Simulation summary

Crystal	System	Method	Remark	Stable charge with the Fermi level at the VBM of amorphous InGa3Zn2O8 [e]	Stable charge with the Fermi level at the CBM of amorphous InGa3Zn2O8 [e]
Zn_Al near the a-Al2O3/a-InGa3Zn2O8 interface	1.5 Å from interface 1 in a-Al2O3, coordinated by 4 O	HSE	one site in one model; shallow levels aren't counted	0.00	-1
Zn_Hf near the a-HfO2/a-InGa3Zn2O8 interface	0.9 Å from interface 2 in a-HfO2, coordinated by 6 O	HSE	one site in one model; shallow levels aren't counted; includes a wider rearrangement of the stack	2	-2